Simulation summary

We ran r²SCAN with semicore states on an In atom (bonded to 4 O at 2.02 to 2.08 Å) in amorphous In-Ga-Zn-O (In:Ga:Zn = 1:4:1) (melt-quench model no. 6, without defects) (remark: such values missed their lab check, which had only other elements; a learned potential made the glass) and found that its nuclear quadrupole interaction constant C_Q(¹¹⁵In) is -197 MHz.
We ran harmonic transition-state theory on RPBE//rev-vdW-DF2 on the reaction NiCp(NO)* → Ni(cyclo[CCHCHCHCH])(NO)* + H* on Si-terminated NiSi2(111) precovered with 5.2 CH3 per nm² (slab area 1.15 × 10⁻¹⁴ cm² per cell) (remark: may be too fast, as any rise to the separated fragments isn't counted; the reactant is unbound in this method, so this means little) and found that its base-10 logarithm of the forward reaction rate constant in s⁻¹ at 200 °C is 2.3, its base-10 logarithm of the forward reaction rate constant in s⁻¹ at 300 °C is 4.5 and its base-10 logarithm of the forward reaction rate constant in s⁻¹ at 400 °C is 6.1.
We ran r²SCAN on an In atom (neighbours O at 2.09, 2.12, 2.20, 2.22 and 2.44 Å; nearest metal In at 3.17 Å; 4.61 Å from the defect) at an O vacancy holding one H (charge 0; as H on metal; the missing O was bonded to 2 Ga and 1 Zn; nearest metals Zn at 1.8 Å, Ga at 2.0 Å, Ga at 2.8 Å, Ga at 3.7 Å and Ga at 4.0 Å) in underdense amorphous InGaZnO4 of density 5.24 g/cm³ (remark: a learned potential made the glass; this form is never the stable one in HSE06) and found that its s-projected atomic spin population (PAW sphere) is 0.002 electrons, its p-orbital spin population in the atom's PAW sphere is 0.000 electrons and its local d spin magnetization in the PAW sphere is 0.000 electrons.
When the reaction Al(CH3)Cl* → AlCl* + CH3* on Al/Cu-terminated θ-CuAl2(101) is calculated with harmonic transition-state theory on RPBE//rev-vdW-DF2, the base-10 logarithm of the forward reaction rate constant in s⁻¹ at 200 °C is 5.1, the base-10 logarithm of the forward reaction rate constant in s⁻¹ at 300 °C is 6.2, the base-10 logarithm of the forward reaction rate constant in s⁻¹ at 400 °C is 7.0 and the log₁₀(k_−1/s⁻¹), reverse step, per site with θ = 1 for each reacting adsorbate, T = 300 °C is 6.1.
When the reaction Hf(CH3NCH2)(N(CH3)2)3* → Hf(N(CH3)2)3* + CH3NCH2* on Si-terminated HfSi(210) (axes b < c < a) is calculated with RPBE//rev-vdW-DF2 (remark: this method puts whole depositions too far uphill), the energy of reaction with all species adsorbed separately is -0.34 eV.
When Y(Hf) substitutional point defect at the 180° domain wall with (010) wall plane in FE orthorhombic Pca2_1 HfO2 (with the tetragonal pattern reversed and the polar layers in register, which is locally Pbca, at -2% biaxial strain across the polar axis, charge -1, defect at (0, 0, 0) of the non-polar parent's cell, one defect per 52 Å² of wall, wall moving with oxygen crossing the cation plane) is calculated with PBEsol on r²SCAN+rVV10 geometries (remark: not checked against measurements), the pristine-wall migration barrier for the same area of wall is 0.724 eV.
When a defect pair of a magnesium-on-aluminum substitution and an yttrium-on-aluminum substitution in alpha-Al2O3 in R-3c (global-minimum configuration found for each charge state) is calculated with HSEsol (remark: not checked against measurements), the charge-state transition level (+1/0) referenced to the VBM is 0.34 eV, the ∂(ε(+1/0) − E_VBM)/∂P is -12 meV/GPa and the d(E_C − E_T)/dp, +1/0 level is 62 meV/GPa.
When an AbC AbC-stacked parallel bilayer of CdI2-structured ZnCl2 on PtS2 (stacking listed bottom to top, anions in uppercase, layers strained to a common in-plane lattice constant) is calculated with HSE06-D3(BJ) on r²SCAN+rVV10 geometries (remark: not checked against measurements), the potential step ΔV (upper minus lower vacuum) is 152.3 mV.
When CH3CH(CH3)CH3 on Al-terminated ZrAl3(110) with the ZrAl₃-type (D0₂₃) structure is calculated with optB88-vdW//rev-vdW-DF2 (remark: the same calculation in rev-vdW-DF2 missed its lab check on binding energies), the harmonic ΔG_ads at 200 °C, 10 Pa is 0.64 eV, the harmonic ΔG_ads at 300 °C, 10 Pa is 0.86 eV and the harmonic ΔG_ads at 400 °C, 10 Pa is 1.07 eV.
When the gas-phase reaction NbCl5 + CH3SH → Nb(CH3S)Cl4 + HCl is calculated with r²SCAN-D4//ωB97X-D3(BJ) (remark: the same calculation in ωB97M-V missed its lab check on activation energies; the saddle lies below the separated products), the singlet TS enthalpy relative to isolated reactants (T = 298 K) is 1.3 kJ/mol.
We ran r²SCAN-D4//rev-vdW-DF2 on gaseous In2(C5H10N)2(Me)4 in the saturated vapor over solid In2(C5H10N)2(Me)4 (C5H10N has SMILES [NH-]C1CCCC1) (molecular crystal, space group P21, hypothetical packing copied from the Al analogue) (remark: the same calculation in rev-vdW-DF2 missed its lab check on differences between like compounds; melting and decomposition are ignored; this method overstates metal-organics' vapor pressures, on average over tenfold; the real compound may be bridged, and far less volatile) and found that its vapour-phase mole fraction at the temperature where the vapour pressure reaches 1 Torr is 1.
When gaseous Pt(vtms)(CO)2⁺ (doublet, cation of: dicarbonyl(vinyltrimethylsilane)platinum) is calculated with ωB97X-D3(BJ), the Pt partial atomic charge (Hirshfeld) is 0.39 e, the Hirshfeld charge on the vinyltrimethylsilane ligand is 0.28 e, the min. signed Hirshfeld charge on one CO ligand is 0.16 e, the Hirshfeld charge of the most positive CO ligand is 0.17 e, the Hirshfeld ρ_s(Pt) is 0.57 and the Hirshfeld spin population on the vinyltrimethylsilane ligand is 0.25.
When an O atom (neighbours Zn at 1.95 Å (which has 4 O), Zn at 1.98 Å (4 O), In at 2.09 Å (5 O), In at 2.21 Å (5 O)) in amorphous oxide of In and Zn in the atomic ratio 1:2 (melt-quench model no. 3, without defects) is calculated with LAK ΔSCF on r²SCAN geometries (remark: not checked against measurements; a learned potential made the glass), the O 1s core-level binding energy shift relative to the O average in the defect-free film is 0.08 eV.
When Ga on In's site next to Zn on In's site in bixbyite In2O3 in Ia-3 (charge 0, spin 1/2, on the In site with 6 O at a mean 2.18 Å and the In site with 6 O at a mean 2.19 Å, about C1 symmetry, nucleus: Ga with 6 O at 1.97 to 2.12 Å, part of the defect, 2.12 Å from the atom with the most spin) is calculated with DD-PBE0 on HSE06 geometries (remark: a lower, rearranged state exists), the e²qQ/h for ⁶⁹Ga is 15.5 MHz and the spin density integrated over the atom's Voronoi cell is -0.007 electrons.
When a Ga atom (neighbours O at 1.84, 1.85 and 1.86 Å; H at 1.62 Å; nearest metal Zn at 3.00 Å; 1.62 Å from the defect) at an O vacancy holding two H (charge +2; as one H on metal and a hydroxyl; the missing O was bonded to 2 Ga and 1 Zn; nearest metals Ga at 1.7 Å, Zn at 2.1 Å, Ga at 2.9 Å, Ga at 3.1 Å and Zn at 3.3 Å) in amorphous In-Ga-Zn-O (In:Ga:Zn = 1:2:1) is calculated with HSE06 on r²SCAN geometries (remark: such values missed their lab check; a learned potential made the glass; includes a lasting rearrangement of the glass), the C_Q(⁷¹Ga) is 12.3 MHz and the quadrupole asymmetry parameter η is 0.85.
When N on P's site next to interstitial H in zinc-blende InP in F-43m (charge 0, spin 1/2, about C3v symmetry, nucleus: In with 4 P at 2.55 to 2.56 Å, 4.07 Å from the atom with the most spin, mean of 3 alike) is calculated with r²SCAN on HSE06 geometries (remark: the isotropic part lacks core polarization; in a test radical the isotropic part was over 25% off the all-electron value), the isotropic hyperfine coupling constant a_iso for ¹¹⁵In is 165 MHz and the ¹¹⁵In anisotropic HF coupling A_aniso (A∥ = A_iso + 2A_aniso) is 6.97 MHz.
When gaseous Cu(dmae)2 (name: bis(2-dimethylaminoethoxo)copper) is calculated with binary-encounter-Bethe (BEB) theory on G0W0 levels//ωB97X-D3(BJ) (remark: not checked against measurements), the total electron ionization cross section at 8 eV is 0.0258 Å², the total electron ionization cross section at 10 eV is 0.655 Å², the total electron ionization cross section at 12 eV is 1.93 Å², the total electron ionization cross section at 15 eV is 4.94 Å², the total electron ionization cross section at 20 eV is 11.8 Å² and the total electron ionization cross section at 30 eV is 22.5 Å².
We ran DD-PBE0 on HSE06 geometries on a defect pair of an indium-on-gallium substitution and a vacancy on the gallium sublattice in β-Ga2O3 (charge -2, spin 1/2, on the Ga site with 4 O at a mean 1.84 Å and the Ga site with 6 O at a mean 2.00 Å, about Cs symmetry, nucleus: In with 6 O at 2.08 to 2.23 Å, part of the defect, 6.8 Å from the atom with the most spin) (remark: the isotropic part lacks core polarization) and found that its isotropic hyperfine coupling constant a_iso for ¹¹⁵In is -0.29 MHz and its ¹¹⁵In anisotropic HF coupling A_aniso (A∥ = A_iso + 2A_aniso) is 0.04 MHz.
We ran r²SCAN+rVV10 on a single Al adatom on Ti(0001) with both in-plane lattice constants reduced by 1.5% (remark: this method missed its lab check on metal adatoms) and found that its adatom binding energy relative to the free atom (negative = bound) is -3.814 eV.
When a Zn atom (bonded to 4 O; 3.55 Å from the defect) at an O vacancy holding two H (charge +2; as one H on metal and a hydroxyl; the missing O was bonded to 3 In and 1 Zn; nearest metals Zn at 1.7 Å, In at 2.0 Å, In at 2.6 Å, In at 3.0 Å and In at 3.6 Å) in amorphous In-Zn oxide (In:Zn = 1:3) is calculated with r²SCAN (remark: such values missed their lab check; a learned potential made the glass; the sign means little, as η is near 1), the QCC C_Q for Zn-67 is 21.2 MHz and the quadrupole asymmetry parameter η is 0.96.
We ran LAK on r²SCAN geometries on the Ia-3 phase of In2O3 with fluorine incorporated at 1.04% of its oxygen sites (4.8×10²⁰ dopants per cm³) (periodic neutral impurities, r2SCAN lattice of the undoped host, spin-orbit coupling neglected) (remark: not checked against measurements) and found that its Fermi level position above the CBM (pristine host, same electron density, compensating jellium) is 0.814 eV.
We ran PBEsol on planar-constrained hexagonal h-GaN with 16.7% of the cations replaced by In (Ga40In8N48 SQS supercell, one configuration, coherent with wurtzite (0001) at -2% biaxial strain) (remark: the same calculation in HSE06 missed its lab check) and found that its calculated E_gap (counting any defect levels) is 1.32 eV.
When O at the Σ3 (112)[1-10] symmetric tilt grain boundary (coherent twin) in bcc W (interstitial, 1.36 solute atoms per nm²) is calculated with PBEsol + Landauer transport (remark: the same calculation in r2SCAN missed its lab check on pure metals' clean boundaries; the functionals differ widely on the added resistance; may not be converged), the impurity-induced excess boundary resistance (resistance × area) is 0.074 fΩ m², the specific resistance is 1.04 fΩ m², the R̄ is 48.9 % and the areal Landauer conductance is 0.4707 ×10¹⁵ S/m².
We ran r²SCAN+rVV10 on the etch step (*O)3Si(OH) + HF(g) + H2O(g) → (*O)3SiF + H2O(g) + H2O(g) (HF replacing OH, with H2O as the proton's relay) on hydroxylated α-quartz SiO2(10-10) with 7.6 vicinal silanols nm⁻² (simulation box with 1.31 nm² in-plane area) (remark: the saddle may be that of another motion) and found that its barrier ZPE correction (referenced to the adsorbed initial state) is 0.01 eV and its ZPE correction to the transition-state energy relative to the separated reactants is 0.20 eV.